compound	symmetry	case	method	remark	result
orthorhombic C1 Ge1 Si2(110) surface	Fmm2	13.0 Å film	HSE06 hybrid DFT	-	computed Eg 0.7 eV
fluorite calcium fluoride	-	O on the F site (O_F), 6.25% O	DFT (PBEsol)	-	net μ_spin per cell 1 μ_B; largest atomic spin magnetic moment 0.834 μ_B
In3N2As	P3m1	S substituting for N (site 1 of 2), 1 in 8	HSEsol	-	density of states within about 0.4 eV of the Fermi energy 0.106 states/eV per atom
monoclinic Al2 As1 Ga4 Sb5(100) surface	C2	12.8 Å film	HSE12s	-	electron affinity 4.0 eV
tetragonal Ge3 Ta4 V1(100) surface	I4/mcm	10.0 Å film	DFT (PBEsol)	-	workfunction 4.5 eV
Tl2WCl4Br2	C2/m	(001) surface, 11.4 Å film	MS0	-	density of states within about 0.2 eV of the Fermi energy 1.155 states/eV per atom
orthorhombic As2 Sc7 Te2	Imm2	-	DFT-LDA	doubtful: the average over energy may be far from the value at the Fermi level itself, and can even change the other way	density of states within about 0.4 eV of the Fermi energy 1.062 states/eV per atom
orthorhombic ordered AlP0.5As0.25Sb0.25	Amm2	neutral As vacancy (V_As), 32-atom cell	HLE17	-	net μ_spin per cell 1 μ_B; largest atomic spin magnetic moment 0.089 μ_B